Calculated properties

With HSE03, we obtain for Sr3NiAs2O9 [P-3m1, No. 164] (at the lattice parameters of Sr3NiSb2O9) a net moment of 0.13 μB/atom.
Calculations on C2N2Se [Cmce] (at 2 GPa) with r²SCAN+D3(BJ) yield a longest distance from Se to its first shell of neighbours of 1.851 Å and a change in volume of -12.78 %.
With PBEsol, we obtain for BaB2O4 [R3c] (-1% uniaxial strain along [0001]) a static permittivity of 8.1. In the lab, unstrained BaB2O4 (β, R3c) shows a static permittivity of 6.7 (single crystal, in the basal plane, unclamped).
Calculations on NaB6C [Amm2, No. 38] ((001) biaxial strain, ε = +2%) with PBEsol yield a calculated band gap of 1.42 eV.
Calculations on VGa2O4 [Imma, No. 74] with PBEsol yield a calculated band gap of 0.00 eV.
Calculations on TiAu6Sn [C2/m, No. 12] ((001) biaxial strain, ε = +2.25%) with PBEsol yield a density of states within about 0.2 eV of the Fermi level of 0.522 states/eV per atom, an energy relative to the unstrained cell of 6.572 meV/atom and a mean in-plane stress, positive in tension of 2.599 GPa.
With PBEsol, we obtain for Ag2SiS3 [Cc] a calculated band gap of 1.28 eV.
Calculations on rock-salt ScN [Fm-3m, No. 225] (biaxially strained by +1.5% in the (110) plane, cell otherwise fixed) with r2SCAN yield an energy relative to the unstrained cell of 8.379 meV/atom and a mean in-plane stress, positive in tension of 7.606 GPa.